First-principles data

Task: estimate the r²SCAN+rVV10 result for the etch step (*O)3Si(OH) + HF(g) → (*O)2SiF(OH) + *OH (HF breaking the Si-O back bond) on amorphous SiO<sub>2</sub> bearing 2.1 trimethylsiloxy groups and 2.1 OH groups per nm² (scission of the 1.60 Å bond at the Si with starting Si-O bonds of 1.60, 1.61, 1.62 and 1.65 Å, in-plane cell area 1.45 nm²) (remark: one patch of a glass that a learned potential made; one site of one small amorphous model).
Answer: calculated thin-slab bandgap (before the etch step, surface states included) 5.60 eV and calculated gap between the highest occupied and lowest unoccupied levels of the thin slab at the TS, including surface states 5.60 eV

Q: What does HSE06-D3(BJ)//r²SCAN+rVV10 give for the etch step F2(g) → F (on a further H) + F (on the site's own Si), with the surface's Si-Si (the named bond) and Si-H parted, which frees HF (the first reaction of F2 near the Si-Si back bond of (*Si)(*SiH)2SiF) on Si(110):H (1 H per top Si) (1.25 nm² surface cell) (remark: its k-points omit Γ, so the gap may be too wide)?
A: The calculated thin-slab bandgap (before the etch step, surface states included) is 2.51 eV, the pre-reaction highest occupied energy level of the slab with respect to vacuum is -5.70 eV, the pre-reaction lowest unoccupied energy level of the slab with respect to vacuum is -3.18 eV and the calculated band gap of the thin slab with adsorbed products, including surface states is 2.31 eV.

Task: estimate the HSE06-D3(BJ)//r²SCAN+rVV10 result for the etch step (*N)2SiF2 + HF(g) → (*N)SiF3 + *NH (HF breaking the Si-N back bond, with a neighbouring group of the surface as the proton's relay; once the site has reacted with 1 HF; the site also has a dative bond to *NH) on NH<sub>2</sub>/NH-terminated a-Si<sub>3</sub>N<sub>4</sub> (4.3 NH<sub>2</sub> nm⁻², 4.3 NH nm⁻²) (at the Si that starts bonded to F at 1.64, F at 1.68, N at 1.86, N at 1.96 and N at 1.97 Å, whose 1.86 Å bond breaks, 1.16 nm² cell) (remark: one patch of a glass that a learned potential made; one site of one small amorphous model; the surface is metastable, as it has a lower form).
Answer: calculated thin-slab bandgap (before the etch step, surface states included) 4.63 eV, pre-reaction highest occupied energy level of the slab with respect to vacuum -5.87 eV, pre-reaction lowest unoccupied energy level of the slab with respect to vacuum -1.24 eV and calculated gap between the highest occupied and lowest unoccupied levels of the thin slab at the TS, including surface states 3.71 eV